Formula, Space group, Case, Method, Remark, Result
Al3InP4, P-43m, "Cu on the Al site, alloy with ordered site occupancies, growth conditions best suited to forming the defect, μ_Cu − μ_Cu(elemental) = -0.08 eV, μ_Al − μ_Al(elemental) = -1.28 eV", r2SCAN with HSE06 band edges + a polaron self-interaction correction, not checked against measurements, "formation energy (charge -1, Fermi level at VBM) 2.54 eV; formation energy (E_F = E_g/2) 1.34 eV"
"HNMe2 adsorbed on Ge(111), with one Cl on each top Ge atom", -, "molecular adsorption, coverage 0.80 nm⁻²", RPBE-D3//r2SCAN+rVV10, "not checked against measurements; the gap nearly closes, so it's sensitive to the cell and method", E_ads (negative for stable adsorption) -0.25 eV